Calculated properties

stibnite antimony trisulfide (space group No. 62), interstitial Li (Li_i)
functional: r²SCAN+rVV10
remark: this charge state isn't settled
distance from the Li atom to its nearest neighbour, S (charge -1): 2.31 Å

zinc-blende ZnS (space group F-43m), interstitial Li
functional: HSE
distance from the Li atom to its nearest neighbour, S (charge +1): 2.31 Å